Computed values

1. V_O near the interface of orthorhombic HfO$_2$ with its (100) face on amorphous SiO$_2$, 5.0 Å into the amorphous SiO2 from interface 1, total charge 0, reaction: Si-Si + H2O → Si-OH + H-Si: r²SCAN+rVV10 + transition-state theory with a kT/h prefactor (remark: one path at one site in one model; may include a change elsewhere in the stack; the products have a lower arrangement; not checked against measurements) log10 k$_r$ (s⁻¹, ZPE-corrected, T = 125 °C) -19.0, log10 k$_r$ (s⁻¹, ZPE-corrected, T = 400 °C) -5.7
2. near-interface indium dangling bond (backed by two phosphorus atoms and one oxygen atom) in a stack of Al$_2$O$_3$ on indium-terminated InP(001), 0.4 Å into the InP from interface 2, the lower cation-terminated (001) face of InP against Al2O3, total charge +1, reaction: In-H + H on an anion → bare In + H2: HISS + transition-state theory with a kT/h prefactor (remark: one path at one site in one model; the atom ends bonded to another, not bare; not checked against measurements) log10 k$_r$ (s⁻¹, ZPE-corrected, T = 125 °C) 7.9, log10 k$_r$ (s⁻¹, ZPE-corrected, T = 400 °C) 10.2
3. an As dangling bond (backed by two Ga and one In) near the interface of Al2O3 on In0.5Ga0.5As(110), 1.0 Å into the In0.5Ga0.5As from interface 1, the upper (110) face of In0.5Ga0.5As against Al2O3, total charge 0, reaction: As• + NH3 → As-NH2 + H: HSE06 + transition-state theory with a kT/h prefactor (remark: one path at one site in one model; the released atom ends up bonded, not free; an end point may not be fully relaxed; more than one step, with one saddle converged; not checked against measurements) log10 k$_r$ (s⁻¹, ZPE-corrected, T = 125 °C) 3.5, log10 k$_r$ (s⁻¹, ZPE-corrected, T = 400 °C) 7.5
4. near-interface indium dangling bond (backed by two arsenic atoms and one oxygen atom) in a stack of HfO$_2$ on indium-terminated InAs(001), 0.3 Å into the InAs from interface 1, the upper cation-terminated (001) face of InAs against HfO2, total charge 0, reaction: In• + NH3 → In-NH2 + H: LC-ωPBE + transition-state theory with a kT/h prefactor (remark: one path at one site in one model; the released atom ends up bonded, not free; not checked against measurements) log10 k$_r$ (s⁻¹, ZPE-corrected, T = 125 °C) 1.4, log10 k$_r$ (s⁻¹, ZPE-corrected, T = 400 °C) 6.3
5. oxygen vacancy near the Al$_2$SiO$_5$/GaN(0001) interface, 0.8 Å into the amorphous Al2SiO5 from interface 1, the Ga face, (0001), of GaN against Al2SiO5, total charge 0, reaction: the O vacancy + H2 → 2 H on its cations: r²SCAN + transition-state theory with a kT/h prefactor (remark: one path at one site in one model; not checked against measurements) log10 k$_r$ (s⁻¹, ZPE-corrected, T = 125 °C) -1.3, log10 k$_r$ (s⁻¹, ZPE-corrected, T = 400 °C) 4.7
6. ordinary O atom close to the interface between amorphous Al$_2$O$_3$ and the underlying SnO(001), 3.8 Å into the amorphous Al2O3 from interface 1, total charge +1, reaction: O-H → H on another O, sought towards the channel's middle: HSE06+D3(BJ) + transition-state theory with a kT/h prefactor (remark: one path at one site in one model; not checked against measurements) log10 k$_r$ (s⁻¹, ZPE-corrected, T = 125 °C) -12.2, log10 k$_r$ (s⁻¹, ZPE-corrected, T = 400 °C) -1.7
7. SiO$_2$ on Si$_{0.75}$Ge$_{0.25}$(110) pseudomorphic to Si, Si dangling bond (backed by three Si, a centre of the Pb family) near the interface, 0.9 Å into the Si0.75Ge0.25 from interface 1, total charge +1, reaction: Si-H → bare Si + H in a nearby bond: HISS + transition-state theory with a kT/h prefactor (remark: one path at one site in one model; the same calculation in HSE06 missed its lab check) log10 k$_r$ (s⁻¹, ZPE-corrected, T = 125 °C) 2.5, log10 k$_r$ (s⁻¹, ZPE-corrected, T = 400 °C) 7.0
8. •Si≡(Ge,O,Si) dangling bond near the interface of the HfO$_2$/SiO$_2$/Si$_{0.5}$Ge$_{0.5}$(001) stack with the Si$_{0.5}$Ge$_{0.5}$ strained to Si, 0.7 Å into the Si0.5Ge0.5 from interface 1, the upper (001) face of Si0.5Ge0.5 against SiO2, total charge 0, reaction: Si• + NH3 → Si-NH2 + H: LC-ωPBE + transition-state theory with a kT/h prefactor (remark: one path at one site in one model; the released atom ends up bonded, not free; more than one step, with one saddle converged; not checked against measurements) log10 k$_r$ (s⁻¹, ZPE-corrected, T = 125 °C) -5.4, log10 k$_r$ (s⁻¹, ZPE-corrected, T = 400 °C) 2.3
9. missing O atom near the interface of SiO$_2$ on a relaxed Si$_{0.25}$Ge$_{0.75}$(001) substrate, 0.1 Å into the Si0.25Ge0.75 from interface 1, total charge 0, reaction: Si-Si + HF → Si-F + H-Si: r²SCAN+rVV10 + transition-state theory with a kT/h prefactor (remark: one path at one site in one model; an end point may not be fully relaxed; the path dips below its end; not checked against measurements) log10 k$_r$ (s⁻¹, ZPE-corrected, T = 125 °C) -7.7, log10 k$_r$ (s⁻¹, ZPE-corrected, T = 400 °C) 1.0
10. Ga DB backed by three As atoms near the GaAs(110)/HfO$_2$ interface, 1.0 Å into the GaAs from interface 1, the upper (110) face of GaAs against HfO2, total charge 0, reaction: Ga• + H2O → Ga-OH + H: r²SCAN + transition-state theory with a kT/h prefactor (remark: one path at one site in one model; the released atom ends up bonded, not free; may include a change elsewhere in the stack; not checked against measurements) log10 k$_r$ (s⁻¹, ZPE-corrected, T = 125 °C) -1.1, log10 k$_r$ (s⁻¹, ZPE-corrected, T = 400 °C) 4.9
11. a Si dangling bond (backed by two Si and one O) near the interface of Al2O3 on Si(001), 0.6 Å into the Si from interface 1, the upper (001) face of Si against Al2O3, total charge +1, reaction: Si-H → bare Si + H in a nearby bond: HSE06 + transition-state theory with a kT/h prefactor (remark: one path at one site in one model; this method missed its lab check) log10 k$_r$ (s⁻¹, ZPE-corrected, T = 125 °C) 4.6, log10 k$_r$ (s⁻¹, ZPE-corrected, T = 400 °C) 8.2
12. SiO$_2$ on Si$_{0.5}$Ge$_{0.5}$(001) pseudomorphic to Si, Si dangling bond (backed by two Si and one Ge, a centre of the Pb family) near the interface, 0.9 Å into the Si0.5Ge0.5 from interface 1, total charge 0, reaction: Si• + H2O → Si-OH + H: LC-ωPBE + transition-state theory with a kT/h prefactor (remark: one path at one site in one model; the bonds that change differ from those named; the released atom ends up bonded, not free; may include a change elsewhere in the stack; not checked against measurements) log10 k$_r$ (s⁻¹, ZPE-corrected, T = 125 °C) -3.1, log10 k$_r$ (s⁻¹, ZPE-corrected, T = 400 °C) 3.6